DFT results

compound	space group	system	theory	remark	IP [eV]	experimental value
SiO2	I41/amd	(100) surface, 5.3 Å film	PBEsol	-	6.93	SiO2 (amorphous): ionisation energy 9.4 eV
4H-SiC	P63mc	(10-10) surface, 8.0 Å film, hydrogen-capped	PBEsol	-	5.00	-
tetragonal Si2Sn	I41/amd, No. 141	(100) facet, H-passivated thin film, t = 8.2 Å	PBEsol	-	4.39	-
hexagonal AgLaO2	P63/mmc, No. 194	(11-20) facet, 7.7 Å thick film	PBE	-	4.31	-
tetragonal O4TiZr	I-4m2, No. 119	(100) facet, 7.8 Å thick film	PBE	-	6.80	-
orthorhombic MgO4Zn3	Amm2, No. 38	(010) facet, 11.7 Å thick film	HSE06@PBE	doubtful: the k-points may have missed a band edge, or a crossing of bands	6.36	-
GaAlSb2	Pmc21	(010) surface, 22.5 Å film	HSE06@PBE	-	4.86	-
Hf2S3Se4Sn2Te	-	2D form	PBE	-	5.85	-
CuGaAsBr	R3m	(11-20) surface, 6.1 Å film	PBE+D4	-	5.25	-
orthorhombic InN3Sc2	Immm, No. 71	(010) facet, 6.8 Å thick film	PBEsol	-	4.09	-
trigonal In2SSe	P-3m1, No. 164	2D form, 1 monolayer	PBEsol+D3	doubtful	6.17	-
anatase-type O2Zr	I41/amd, No. 141	(110) facet, 7.1 Å thick film	PBE	-	5.86	-
In3GaTe4	Pm	sheet, 1 layer	PBEsol+D3(BJ)	doubtful	5.45	-
BiSbSe3	-	2D form	HSE06@PBE	-	5.93	-
rhombohedral C2SiW	R3m, No. 160	(11-20) facet, 6.2 Å thick film	PBEsol	-	4.78	-
MgZnO2	I41/amd	(001) surface, 8.6 Å film	HSE06@PBE	-	5.96	-
hexagonal C2GaV	P63mc, No. 186	(10-10) facet, 14.3 Å thick film	optB88-vdW	-	4.09	-
LaYO3	P3m1	(11-20) surface, 3.8 Å film	PBE	-	4.45	-
ScB2N3	C2/m	(100) surface, 10.6 Å film	LDA	-	4.79	-
GeSSe	-	2D form	r²SCAN	doubtful	5.96	-
MgZn2O3	Imm2	(010) surface, 9.7 Å film	PBEsol	-	6.20	-
In2CO	P3m1	(11-20) surface, 3.7 Å film	r²SCAN	-	5.26	-
orthorhombic Cl2F2MnZn	Cmmm, No. 65	(100) facet, 6.8 Å thick film	PBEsol	-	6.27	-
tetragonal O3W	P4/ncc, No. 130	(100) facet, 7.9 Å thick film	r2SCAN+rVV10	-	8.93	-